When the TaVS₆ (012) surface (P1̄) is calculated with DFT-r2SCAN (remark: perhaps lowered by a distortion), the surface energy γ is 0.11 J/m².
We ran DFT-r2SCAN on the BeZnP₂ (100) surface (Pca2₁) and found that its surface energy γ is 0.82 J/m².
When the PbCrO₄ (101) surface (P2₁/c) (spin polarisation off) is calculated with r2SCAN+rVV10, the surface energy γ is 0.35 J/m².
We ran DFT-r2SCAN on Ba₂ThZr₄N₈ (I4/mmm) and found that its E_form is -1.72 eV atom⁻¹.
When Ti₂CuSn (I4/mmm) (spin polarisation off) is calculated with DFT-r2SCAN, the density ρ is 7.04 g cm⁻³, the atomization energy per atom is 4.39 eV atom⁻¹ and the DOS at the Fermi level is 0.914 per eV per atom.
We ran r2SCAN+U on Cu₂SiO₄ (P4₂/nnm) and found that its V/N is 11.1 A^3/atom.
When Sr₃O₂(SO₄) (I4₁/amd) is calculated with DFT-r2SCAN, the E_form is -2.38 eV atom⁻¹.
We ran DFT-r2SCAN on Ag₂HfO₃ (P6₃cm) and found that its V/N is 15.2 A^3/atom.
When SrMn₇O₈ (P3m1) is calculated with r2SCAN+U, the E_form is -2.06 eV atom⁻¹.
We ran DFT-r2SCAN on Ta₃Ni₄Sn₄ (I4̄2m) and found that its theoretical band gap E_g is 0.00 eV.
When the Nb₅MoBiSb (001) surface (Pmm2) is calculated with DFT-r2SCAN, the surface energy γ is 1.99 J/m².
We ran DFT-r2SCAN on Ca₅Cu₄S₇ (P3̄m1) and found that its E_form is -1.60 eV atom⁻¹.
We ran r2SCAN+rVV10 on CrZn₃P₄ (R3̄m) and found that its theoretical band gap E_g is 0.00 eV.
When NiCoS4 (P21/c) is calculated with DFT-r2SCAN, the modulus of rigidity is 70 GPa and the Young's modulus E is 171 GPa.
We ran DFT-r2SCAN on Cr₃CN₂ (Immm) and found that its density ρ is 6.09 g cm⁻³, its energy relative to competing phases is 106 meV/atom, its atomization energy per atom is 5.08 eV atom⁻¹ and its DOS at the Fermi level is 0.54 per eV per atom.
We ran r2SCAN+U+rVV10 on BiV3O6 (P21/c) and found that its V/N is 11.3 A^3/atom.
When the ordered MoFeGe₀.₂₅Si₀.₇₅ (221) surface (Pmn2₁) (spin polarisation off) is calculated with DFT-PBEsol, the surface energy γ is 2.61 J/m².
We ran DFT-r2SCAN on CaSn₈ (P3̄m1) and found that its density ρ is 5.41 g cm⁻³, its energy relative to competing phases is 45 meV/atom, its atomization energy per atom is 3.27 eV atom⁻¹ and its DOS at the Fermi level is 0.07 per eV per atom.
We ran DFT-r2SCAN on MoCo3Ni3 (P63/m) and found that its E_form is 0.02 eV atom⁻¹.
We ran DFT-r2SCAN on LiMnFeIrPt2 (P4/mmm) and found that its modulus of rigidity is 81 GPa and its Young's modulus E is 203 GPa.
When EuNi₃N₃ (Pmm2) is calculated with DFT-r2SCAN, the density ρ is 5.65 g cm⁻³, the energy relative to competing phases is 69 meV/atom, the atomization energy per atom is 4.64 eV atom⁻¹ and the DOS at the Fermi level is 0.69 per eV per atom.
When the (310) surface of MgZr2O2N2 (F-43m) is calculated with DFT-r2SCAN, the surface energy γ is 1.36 J/m².
We ran r2SCAN+DMFT at 600 K with a fixed double counting on Nb6Mn6BeSi3As2 (P-6) and found that its share of the density of states projected onto magnetic ions at the poorer gap edge in dynamical mean-field theory (0 if there is no gap or a wide band sets it) is 0.00 %.
When Mg2Al2O5 (P-1) is calculated with DFT-r2SCAN, the theoretical band gap E_g is 5.62 eV.
When BaCdO₂ (I4̄2d) is calculated with DFT-r2SCAN, the magnetization M is 0.00 μ_B/atom.
We ran DFT-HSE06 on BiNbReO₆ (P1̄) and found that its theoretical band gap E_g is 2.08 eV.
When Si2O3(CO3) (Pmn21) is calculated with r2SCAN+rVV10, the magnetization M is 0.00 μ_B/atom.
When YCF₇ (P2₁) is calculated with r2SCAN+rVV10, the E_form is -3.04 eV atom⁻¹.
We ran HSE06 with spin-orbit coupling on K₅NaHg₃PbSn₂ (Ama2) and found that its E_g,dir − E_g (HSE06+SOC) is 0.22 eV, its SOC-induced band gap narrowing (HSE06) is -0.03 eV and its energy gap E_g from HSE06 neglecting spin-orbit interaction is 0.16 eV.
When TiAg₅Hg (P2/m) is calculated with DFT-r2SCAN, the density ρ is 10.56 g cm⁻³, the energy relative to competing phases is 10 meV/atom, the atomization energy per atom is 2.81 eV atom⁻¹ and the DOS at the Fermi level is 0.35 per eV per atom.
We ran r2SCAN+rVV10 on GeSe₂ (Pna2₁) and found that its V/N is 26.7 A^3/atom.
When Y3Ni6N (Cm) is calculated with DFT-r2SCAN (remark: the magnetic order is undecided), the largest atom-resolved magnetic moment is 0.49 μ_B, the magnetization is 0.12 T, the absolute value of the spin polarization at E_F is 35 % and the E(lowest non-FM order) − E(FM) is 0.0 meV per magnetic atom.